Calculated properties

isolated slab with 6 metal-atom layers built from bulk P21/c Hf0.5Zr0.5O2 in the (001) orientation, hafnium planes alternating with zirconium planes, each surface having 1 oxygen atom(s) per 27 Å² cell replaced with 2 fluorine atoms apiece; HSE06 on r2SCAN+rVV10 geometries (remark: not checked against measurements; the k-mesh can miss a band edge); E_vac − E_CBM(bulk) at the surface with the higher vacuum level 3.05 eV; bulk-referenced electron affinity (lower-vacuum-level side) 2.98 eV
free-standing (001) slab of tetragonal (P42/nmc) HfO2 with 6 cation layers, Miller indices referred to a 3.6 × 3.6 × 5.2 Å cell, NH substituted for O, 2 per 25 Å² surface cell on each side; HSE06 on r2SCAN+rVV10 geometries (remark: not checked against measurements; it may have no barrier to the lower form; sensitive to the arrangement of H; only metastable; the k-mesh can miss a band edge); bulk-referenced electron affinity (average of the two surfaces) 0.90 eV
a free-standing (010) film of 6 cation layers cut from monoclinic (P21/c) ZrO2, with 2 HF taken up on each face per 27 Å² cell; r2SCAN+rVV10 (remark: not checked against measurements; sensitive to the arrangement of H; the k-mesh can miss a band edge); bulk-referenced electron affinity (average of the two surfaces) 3.46 eV